Crystal; Case; Method; Remark; Marcus barrier for conduction-band electron capture by the +1 charge state [eV]
diamond cubic silicon; complex of substitutional gallium and substitutional selenium, net spin 0 μB at charge +1 and 1 μB at charge 0; DD-r2SCAN; such barriers missed their lab check, and real ones can be far lower; 0.27